Simulation summary

Within TASK, a neutral Ag-on-Pt antisite defect (AgPt) (next to 12 Pt) in Ag1 Pt7 (space group #225) (supercell of 32 atoms) is found to have a density of states N(E) averaged over approximately E$_F$ ± 0.4 eV of 1.040 states/eV per atom. A (100) film of BaPtAuBi2 (about 10 Å thick (on the ordered crystal's own axes), with P for the outermost Bi) was studied in r²SCAN, where its work function Φ equals 3.7 eV. Within PET-MAD-S 1.6 (machine-learned potential), Au4 Ba1 Pd2 (space group #139) is found to have an E$_{form}$ of -0.4 eV per atom. A (101) film of RuIrCu (about 10 Å thick, with Ni for the outermost Cu) was studied in vdW-DF-C09, where its density of states N(E) averaged over approximately E$_F$ ± 0.2 eV equals 1.089 states/eV per atom. Within PBEsol, Hg3 Se2 Te3 Zn2 (space group #8) is found to have a V/N of 29 Å^3/atom. A neutral Ni vacancy in Fe5Co2Ni (space group Pm) (32-atom cell, from the pure elements) was studied in PBEsol, where its formation enthalpy equals 2.0 eV. An As dopant on a Si site (AsSi) in Al3 Co3 Si1 (space group #166) (sublattice concentration 1/4) was studied in HSEsol (remark: doubtful), where its total spin moment m$_s$ of the cell equals 7.113 μ_B. Within r²SCAN, the (100) surface of Mo1 Nb7 (space group #139) (4.6 Å thick) is found to have a density of states N(E) averaged over approximately E$_F$ ± 0.2 eV of 1.263 states/eV per atom. Mo6 S8 U1 (space group #148) was studied in SOGGA, where its density of states N(E) averaged over approximately E$_F$ ± 0.4 eV equals 0.514 states/eV per atom, its spin polarization near E$_F$ equals 78.61 % and its maximum site-projected spin moment equals 2.121 μ_B. Within r²SCAN, As4 Hf3 Ti1 (space group #156) is found to have a unit-cell parameter a of 3.760 Å and a lattice constant c of 12.52 Å. Within PBEsol, HfTi4C5 (space group I4/m) (remark: without LO-TO splitting) is found to have a highest phonon wavenumber at q = 0 (without LO–TO splitting) of 695 cm⁻¹. Within HISS, the (010) surface of TlInF3 (space group C2/m) (8.7 Å film) is found to have an electron affinity of 2.7 eV.